Crystal & Theory & Largest interstitial void radius, measured to the nearest nucleus [Å] \\
\hline
Σ7 (21-30)[0001] symmetric tilt grain boundary in hcp Ru & r²SCAN & 2.02 \\